{"compound": "interface between Tl(0001) and Ca-terminated orthorhombic perovskite-structured CaSnO3(010)", "method": "r2SCAN+rVV10", "remark": "this method failed a lab check: a work of adhesion's change between two substrates", "work of separation [J m-2]": 0.58, "adhesion energy Wad (capped at twice the metal's surface energy) [J m-2]": 0.58, "contact angle [°]": 77}